Simulation summary

* Rb2Li2PbO4 (space group C2/m): r²SCAN reciprocal of the direction-averaged inverse hole effective mass 2.216 mₑ
* WMoO6 (space group Pm): r2SCAN+rVV10 (remark: doubtful) reciprocal of the direction-averaged inverse hole effective mass 1.706 mₑ
* LiTaIrAl (space group F$\bar{4}$3m): EV93 reciprocal of the direction-averaged inverse hole effective mass 0.314 mₑ
* Nb$_4$Ir$_4$Ga$_2$BiSb (space group I$\bar{4}$): HSE reciprocal of the direction-averaged inverse hole effective mass 0.458 mₑ, energy relative to the composition-weighted average of Nb$_2$Ir$_2$GaBi and Nb$_2$Ir$_2$GaSb in their I$\bar{4}$2d forms 1.497 meV/atom
* Mg$_2$HgSe$_3$ (space group Cc): MVS (remark: doubtful) reciprocal of the direction-averaged inverse hole effective mass 0.529 mₑ
* MgWO4 (space group C2/c): OFR2 (remark: doubtful) reciprocal of the direction-averaged inverse hole effective mass 1.450 mₑ
* BaPbCa2SbBiS (space group I4mm): r²SCAN reciprocal of the direction-averaged inverse hole effective mass 0.315 mₑ
* Mg4Hg6Te3S5Se2 (space group C2): r²SCAN reciprocal of the direction-averaged inverse hole effective mass 0.300 mₑ, energy relative to the composition-weighted average of Mg$_2$Hg$_3$S$_4$Se and Mg$_2$Hg$_3$Te$_4$Se in their I$\bar{4}$m2 forms 26.46 meV/atom